Calculated properties

Calculations on the gas-phase reaction Zn(guan)2 → Zn(guan) + guan (guan: N,N'-diisopropyl-2-dimethylamidoguanidinato) with ωB97M-V//PBE0-D3(BJ) (remark: not checked against measurements) yield a BDE_298 of 381.2 kJ mol⁻¹, a Gibbs free energy of reaction at 298 K and 1 bar of 314 kJ mol⁻¹, a Gibbs free energy of reaction at 500 K and 1 bar of 266 kJ mol⁻¹ and a Gibbs free energy of reaction at 700 K and 1 bar of 218 kJ mol⁻¹.
Calculations on a Si atom (bonded to 1 H at 1.49 Å and 3 Si at 2.34 to 2.35 Å; 0.8 Å into the Si from the interface) in a stack of SiO2/Si(111) interface with hybrid DFT (HSE06) (remark: one small model of the interface) yield a ground-state intrinsic atomic orbital charge q_IAO of Si of 0.11 e.